{"formula": "cubic Ag2ScAl", "sg": "Fm-3m", "case": "geometry optimized at the r²SCAN level", "xc": "r²SCAN + spin-orbit coupling", "product of bulk resistivity and electron mean free path, ρ₀λ, for constant mean free path [×10⁻¹⁶ Ω m²]": 14.2}
{"formula": "cubic LuRh3C", "sg": "Pm-3m", "case": "geometry optimized at the r²SCAN level", "xc": "HSE06", "product of bulk resistivity and electron mean free path, ρ₀λ, for constant mean free path [×10⁻¹⁶ Ω m²]": 106}
{"formula": "Zr2SnC MAX phase", "sg": "P63/mmc", "case": "r2SCAN structure", "xc": "PBEsol", "ρλ along the a axis at constant λ [×10⁻¹⁶ Ω m²]": 12.8, "(ρ₀λ)_c, constant mean free path [×10⁻¹⁶ Ω m²]": 22.5, "resistivity times electron mean free path (same λ for all states, from the directional mean of the conductivity) [×10⁻¹⁶ Ω m²]": 15.0}
{"formula": "hexagonal La2Ni2I", "sg": "P-6m2", "case": "geometry optimized at the r²SCAN level", "xc": "LAK", "remark": "without dispersion, so weakly bound layers or chains may lie too far apart", "ρλ along the a axis at constant λ [×10⁻¹⁶ Ω m²]": 17.0, "(ρ₀λ)_c, constant mean free path [×10⁻¹⁶ Ω m²]": 56.3, "resistivity times electron mean free path (same λ for all states, from the directional mean of the conductivity) [×10⁻¹⁶ Ω m²]": 22.1}
{"formula": "orthorhombic BaAg", "sg": "Pnma", "case": "crystal structure from r²SCAN, cell edges b, c, a in order of increasing length", "xc": "HSE06", "ρλ along the a axis at constant λ [×10⁻¹⁶ Ω m²]": 29.0, "resistivity–mean free path product for transport along b, constant-λ approximation [×10⁻¹⁶ Ω m²]": 24.0, "(ρ₀λ)_c, constant mean free path [×10⁻¹⁶ Ω m²]": 31.0, "resistivity times electron mean free path (same λ for all states, from the directional mean of the conductivity) [×10⁻¹⁶ Ω m²]": 27.7}
{"formula": "hcp Hf", "sg": "P63/mmc", "case": "r2SCAN structure", "xc": "LAK", "ρλ along the a axis at constant λ [×10⁻¹⁶ Ω m²]": 15.2, "(ρ₀λ)_c, constant mean free path [×10⁻¹⁶ Ω m²]": 13.0, "resistivity times electron mean free path (same λ for all states, from the directional mean of the conductivity) [×10⁻¹⁶ Ω m²]": 14.4}
{"formula": "orthorhombic Ga", "sg": "Cmcm", "case": "r2SCAN-relaxed structure, a < c < b", "xc": "LAK", "remark": "the lattice has imaginary phonons at 295 K in one or more functionals", "ρλ along the a axis at constant λ [×10⁻¹⁶ Ω m²]": 8.77, "resistivity–mean free path product for transport along b, constant-λ approximation [×10⁻¹⁶ Ω m²]": 8.54, "(ρ₀λ)_c, constant mean free path [×10⁻¹⁶ Ω m²]": 5.64, "resistivity times electron mean free path (same λ for all states, from the directional mean of the conductivity) [×10⁻¹⁶ Ω m²]": 7.34}
{"formula": "orthorhombic Y2Al", "sg": "Pnma", "case": "after r2SCAN structural relaxation, unit cell with b < a < c", "xc": "HSE06", "ρλ along the a axis at constant λ [×10⁻¹⁶ Ω m²]": 23.4, "resistivity–mean free path product for transport along b, constant-λ approximation [×10⁻¹⁶ Ω m²]": 31.3, "(ρ₀λ)_c, constant mean free path [×10⁻¹⁶ Ω m²]": 24.1, "resistivity times electron mean free path (same λ for all states, from the directional mean of the conductivity) [×10⁻¹⁶ Ω m²]": 25.9}